{"compound": "Si(CH3)3 + CH4 abstraction channel of the gas-phase SiH(CH3)3 + CH3 reaction", "method": "CCSD(T)//ωB97X-D3(BJ)", "remark": "the same calculation in ωB97M-V missed its lab check on activation energies", "enthalpic barrier at 298 K from infinitely separated reactants along the doublet reaction path [kJ mol⁻¹]": 40.5}
{"compound": "reactant complex of the gas-phase protolysis ScCp3 + CH3OH → Sc(CH3O)Cp2 + CpH", "system": "singlet", "method": "ωB97X-D3(BJ)", "scissile Sc–C bond distance [angstrom]": 2.45, "Mayer bond order of the reaction's scissile Sc–C bond": 0.77, "scissile H–O bond distance [angstrom]": 1.00, "Mayer bond order of the reaction's scissile H–O bond": 0.80, "Sc-O bond distance (bond that forms during the reaction) [angstrom]": 2.20, "MBO(Sc–O) for the bond formed during the reaction": 0.39}
{"compound": "amorphous 2:1:3 indium-gallium-zinc oxide", "system": "O atom (bonded to 1 In, 1 Ga and 2 Zn at 1.91 to 2.21 Å), defect-free, quenched sample 3", "method": "DFT (r2SCAN)", "remark": "such values missed their lab check; a learned potential made the glass", "¹⁷O quadrupole coupling constant (C_Q) [MHz]": 5.03, "quadrupolar asymmetry parameter η_Q": 0.77}
{"compound": "Si0.5Ge0.5(100) decorated with OH on each dimer's Si atom and H on its Ge atom, zigzag along the row", "system": "band of the Si-O stretch of OH bonded to Si (mixed with the bend of OH bonded to Si; motion of the slab's own bonds; the lower in wavenumber of 2 such; 3 modes per cell) at the reacting site before the step O-H* + MoO2Cl2 → O-MoO2Cl* + HCl, 1.2 nm² cell", "method": "DFT (PBEsol)", "remark": "not checked against measurements; one random arrangement of the alloy; rough, from few k-points", "integrated IR absorption intensity per cell, summed over both in-plane polarisations [km/mol]": 410}
{"compound": "reaction RhCp(CO)2* + O* → RhCp(CO)* + CO2* on Rh(100)", "method": "rev-vdW-DF2", "remark": "this method puts whole depositions too far uphill; an adsorbate's ring lies on the surface, and has nearly left its metal; a ligand is bound by another atom than usual", "reaction energy at infinite separation of the adsorbed species [eV]": 0.29}
{"compound": "baddeleyite (zirconium oxide)", "system": "Si_Zr-V_O associate, charge +1, spin 1/2, on the O site with 3 Zr at a mean 2.09 Å, about C1 symmetry, nucleus: Si with 4 O at 1.66 to 1.70 Å, part of the defect, 3.36 Å from the atom with the most spin", "method": "r2SCAN on HSE06 geometries", "remark": "this charge is never the stable one", "Voronoi spin population of the atom [electrons]": 0.009}
{"compound": "w-Al0.67Sc0.33N(0001) capacitor (Pt(111) electrodes, shorted, V = 0)", "system": "8 cation planes thick, ordered alloy with zigzag chains of the rarer cation, fcc Pt strained to fit the film, abrupt single-domain model, with Ga in place of all the outermost cations at its top interface, polarized toward the top interface, planes counted from the interface that the polarization points away from", "method": "r2SCAN+rVV10", "remark": "not checked against measurements", "Bader charge averaged over the cations in cation plane 7 [e]": 2.24, "Bader charge averaged over the cations in cation plane 8 [e]": 1.46}
{"compound": "single-layer WSe2 with an amorphous HfO2 overlayer", "system": "Hf atom (bonded to 1 H at 1.89 Å and 5 O at 2.04 to 2.12 Å; bonded to the added H; 5.4 Å into the amorphous HfO2 from the interface) at interstitial H (charge -1; 6.6 Å into the amorphous HfO2 from the interface) in a stack", "method": "PBEsol ΔSCF on HSE06+D3(BJ) geometries", "remark": "atoms' shifts narrowly missed their lab check; one small model of the interface; includes a wider rearrangement of the stack; the frozen core made Hf's shifts 21% too large in test molecules", "Hf 4f BE shift vs. the same atom without the defect [eV]": -0.72, "initial-state Hf 4f binding energy shift relative to the same atom in the defect-free structure [eV]": -0.70, "final-state term of ΔE_B(Hf 4f) relative to the same atom in the defect-free model [eV]": -0.02}
{"compound": "the reaction PF* → F* + P* on Ni/Si-terminated NiSi(010) (axes b < a < c)", "method": "harmonic transition-state theory on optB88-vdW//rev-vdW-DF2", "remark": "the same calculation in rev-vdW-DF2 missed its lab check on barriers", "log10(k_f/s⁻¹) at 200 °C": 6.0, "log10(k_f/s⁻¹) at 300 °C": 7.2, "log10(k_f/s⁻¹) at 400 °C": 8.1, "log10(k_rev/s⁻¹) at 300 °C, per site at unit coverages": -5.0}
{"compound": "wurtzite gallium(III) nitride", "space_group": "P6_3mc", "system": "Cd_Ga-S_N associate, charge +1, spin 1/2, about C1 symmetry, nucleus: N with 3 Ga at 1.94 to 1.95 Å and 1 Cd at 2.21 Å, with the most spin", "method": "hybrid DFT (HSE06)", "a_iso(¹⁴N) [MHz]": 18.4, "¹⁴N anisotropic hyperfine constant b (A∥ = a + 2b) [MHz]": 24.2, "¹⁴N NQCC [MHz]": 3.34, "electric field gradient asymmetry parameter": 0.04, "Voronoi spin population of the atom [electrons]": 0.498, "s contribution to the site's PAW-sphere spin magnetisation [electrons]": 0.013}
{"compound": "bare (010) β-Ga2O3", "system": "surface Ga atom (bonded to 4 O, and to Cl of the adsorbate; 0.3 Å below the adsorbate-free surface's top heavy atom) beside reacted HfCl4 (split into Cl3Hf (on Ga and O) and Cl (on Ga)), coverage 0.73 per nm²", "method": "r2SCAN on r2SCAN+rVV10 geometries", "remark": "the surface is metastable, as it has a lower form; other products may be lower", "Bader charge on Ga in the ground state [e]": 1.89, "Bader charge of Ga with the core hole (hole charge included) [e]": 2.25}
{"compound": "the reaction CH3NC(CH3)NCH2* → CH3NC(CH3)NCH* + H* on Co/Si-terminated CoSi2(110)", "method": "rev-vdW-DF2", "remark": "not checked against measurements", "reaction energy at infinite separation of the adsorbed species [eV]": 0.51}